SbAs₃Se₆ (Pmc2₁); HSE06+D3; enthalpy of mixing ΔH_mix from the Pnma end members Sb₂Se₃ and As₂Se₃: 8.786 meV/atom
Sb₃As₅Se₁₂ (Pm); SOGGA (remark: doubtful: it includes the strain energy of another functional's geometry); enthalpy of mixing ΔH_mix from the Pnma end members Sb₂Se₃ and As₂Se₃: 12.39 meV/atom